{"compound": "gillespite I (BaFeSi4O10)", "method": "r²SCAN0", "shear modulus of a randomly oriented polycrystal [GPa]": 30.9, "Young's modulus (isotropic average) [GPa]": 83.5, "effective isotropic Poisson ratio": 0.351, "C11 [GPa]": 179, "C12 [GPa]": 99.8, "C13 [GPa]": 61.8}
{"compound": "LaPd2As2", "space_group": "I4/mmm", "method": "SCAN", "lattice parameter a [angstrom]": 4.319, "c-axis length [angstrom]": 10.367}